Simulation summary

[PBEsol on HSE06 geometries] aluminium nitride (AlN), point defect Be(Al), charge 0, spin 1/2, about C3v symmetry, nucleus: Al with 4 N at 1.87 to 1.90 Å, 1.89 Å from the atom with the most spin, mean of 3 alike: ²⁷Al quadrupolar coupling constant = 4.72 MHz, Voronoi spin population of the atom = 0.000 electrons